{"formula": "gas-phase reaction cyclo[CH(CH2CH3)CH2CH2CH2CH2] → cyclo[CH2CH2CH2CH2CH] + C2H5", "xc": "RPBE//PBE0-D3(BJ)", "reaction enthalpy ΔrH at T = 298 K [kJ mol⁻¹]": 292.6}
{"formula": "B out-diffusion at Si-terminated CoSi2(111)", "case": "B_sub → B_ads at 2.0 atoms nm⁻², minimum-energy sites, subsurface site taken within the first 2.58 Å", "xc": "r2SCAN+rVV10 on rescaled rev-vdW-DF2 geometries", "remark": "not checked against measurements; the thin clean slab is slightly more stable with its upper planes slid; metastable, as a structure with a displaced host atom lies over 1 eV lower", "overall activation barrier Ea (not ZPE-corrected) [eV]": 0.45}